Calculated properties

1. an O vacancy near the interface of amorphous Al2O3 on amorphous InGaZnO4, 1.4 Å into the amorphous Al2O3 from interface 2: TASK (remark: one site in one model; one charge is only metastable; a nearby site is lower; a lower state of another sort isn't counted; a lower structure may be missing; the same calculation in HSE06 missed its lab check) Fermi level above the amorphous InGaZnO₄ VBM at which charge states +2 and +1 have equal formation energy 3.84 eV, Fermi level above the amorphous InGaZnO₄ VBM at which charge states +2 and 0 have equal formation energy 2.77 eV
2. oxygen vacancy with incorporated sulfur near the interface between amorphous SiO₂ and the amorphous InGaZnO₄ beneath it, 1.3 Å into the amorphous InGaZnO4 from interface 1: HISS (remark: one site in one model; a metastable level in HSE06; the glass itself may hold the carrier; includes a wider rearrangement of the stack; the same calculation in HSE06 missed its lab check) Fermi level above the amorphous InGaZnO₄ VBM at which charge states +4 and +3 have equal formation energy 2.61 eV, Fermi level above the amorphous InGaZnO₄ VBM at which charge states +2 and +1 have equal formation energy 2.96 eV